DFT (r2SCAN) predicts that the AuInBi(11-20) surface in P3m1 (t_film = 9.4 Å) (remark: doubtful) has a DOS within ~0.2 eV of E_F of 0.370 states/eV per atom.

hybrid DFT (HSE06) predicts that the Fe5Si(110) surface in P4/mmm (t_film = 7.9 Å) has a DOS within ~0.2 eV of E_F of 0.269 states/eV per atom, a spin polarization P close to the Fermi level of -14.49 % and a maximum local spin moment of 3.236 μB.

DFT (PBEsol) predicts that the TiV2NiSi2(11-20) surface in R-3m (t_film = 7.4 Å) has a DOS within ~0.2 eV of E_F of 1.009 states/eV per atom.

HISS predicts that Zr2GaN in R3m has a DOS within ~0.2 eV of E_F of 0.297 states/eV per atom and a Fermi-surface average of v_F of 6.046 10⁵ m/s.

hybrid DFT (HSE06) gives YMnPdSi2 in I-4m2 a DOS within ~0.2 eV of E_F of 0.356 states/eV per atom.

HISS gives the HfAlC2(110) surface in P4/mmm (t_film = 9.0 Å) (remark: doubtful) a DOS within ~0.2 eV of E_F of 0.433 states/eV per atom.

DFT (r2SCAN) gives LaYInGa in F-43m a DOS within ~0.2 eV of E_F of 0.468 states/eV per atom and a Fermi-surface average of v_F of 4.994 10⁵ m/s.

hybrid DFT (HSE06) predicts that Fe2Pd7 in Fmmm has a DOS within ~0.2 eV of E_F of 0.318 states/eV per atom, a spin polarization P close to the Fermi level of -37.34 % and a maximum local spin moment of 3.810 μB.

hybrid DFT (HSE06) gives the SrCu4Sn2(101) surface in I4/mcm (t_film = 11.2 Å) a DOS within ~0.2 eV of E_F of 0.298 states/eV per atom.

HSE12s gives the (110) surface of Ti3Rh2Pd in P4/mmm (8.2 Å film) a DOS within ~0.2 eV of E_F of 0.721 states/eV per atom.

DFT (LDA) gives a 2D sheet of 1T-HfTe2 (2L) a DOS within ~0.2 eV of E_F of 0.261 states/eV per atom.

hybrid DFT (HSE06) predicts that the Ti3Pd7(100) surface in C2/m (t_film = 20.6 Å) has a DOS within ~0.2 eV of E_F of 0.411 states/eV per atom.

DFT (LDA) predicts that the (001) surface of Pd3AuCu in C2/c (8.9 Å film) has a DOS within ~0.2 eV of E_F of 1.280 states/eV per atom.

DFT (PBEsol) gives the VWCr2(110) surface in Fm-3m (t_film = 6.2 Å) a DOS within ~0.2 eV of E_F of 1.293 states/eV per atom.

DFT (r2SCAN) gives WRu2Al in P4/mmm a DOS within ~0.2 eV of E_F of 0.524 states/eV per atom and a Fermi-surface average of v_F of 5.173 10⁵ m/s.

DFT (PBEsol) predicts that the (100) surface of beta-MoB in Cmcm (7.8 Å film) has a DOS within ~0.2 eV of E_F of 0.633 states/eV per atom.

DFT (PBEsol) predicts that the Ba4PtP(001) surface in C2/c (t_film = 12.7 Å) has a DOS within ~0.2 eV of E_F of 0.951 states/eV per atom.

DFT (r2SCAN) predicts that Ti2Ni2Zn3 in R-3m has a DOS within ~0.2 eV of E_F of 0.401 states/eV per atom.

MS1 predicts that the FePt2(001) surface in I4/mmm (t_film = 11.3 Å) has a DOS within ~0.2 eV of E_F of 0.648 states/eV per atom, a spin polarization P close to the Fermi level of -24.75 % and a maximum local spin moment of 3.235 μB.

HISS gives Nb2CN in P3m1 a DOS within ~0.2 eV of E_F of 0.293 states/eV per atom.

MS1 gives the Mg5Zn(10-10) surface in R32 (t_film = 9.2 Å) a DOS within ~0.2 eV of E_F of 0.422 states/eV per atom.

DFT (r2SCAN) predicts that Ba2Sr3Pd in Immm has a DOS within ~0.2 eV of E_F of 0.899 states/eV per atom.

DFT (PBEsol) gives the BaAuGe2(001) surface in Cmcm (t_film = 11.2 Å) a DOS within ~0.2 eV of E_F of 0.525 states/eV per atom.

DFT (r2SCAN) gives YCu4Zn2 in I4/mmm a DOS within ~0.2 eV of E_F of 0.452 states/eV per atom.